Calculated properties

HSE06 run on CuV2O6 (P-1) finished: calculated energy band gap = 3.32 eV
r2SCAN run on CdGaPS (P3m1) finished: calculated energy band gap = 1.72 eV
HSE06 run on monoclinic dirubidium tungstate (No. 12) finished: calculated energy band gap = 6.09 eV
r2SCAN run on orthorhombic DyCuSn2 (No. 63) (remark: 4f levels left out) finished: calculated energy band gap = 0.00 eV